Calculated properties

the reaction Ti(CH3CH(CH3)O)N* → Ti(CH3CH(CH3)O)* + N* on N/Ti-terminated TiN(100) by rev-vdW-DF2 => breaking Ti-N bond distance at the TS 3.42 Å, abs(ν_imag) at the TS, rigid slab 119 cm^-1, Bader charge on the adsorbate in the transition state (net) -0.30 e, zero-point energy contribution to the forward activation barrier -0.03 eV
reaction Ti(N(CH3)2)3(Cp)* → Ti(N(CH3)2)2(Cp)* + N(CH3)2* on Si-terminated C54-TiSi2(111) by rev-vdW-DF2 => breaking Ti-N bond distance at the TS 3.38 Å, abs(ν_imag) at the TS, rigid slab 39 cm^-1, Bader charge on the adsorbate in the transition state (net) -0.22 e, zero-point energy contribution to the forward activation barrier -0.03 eV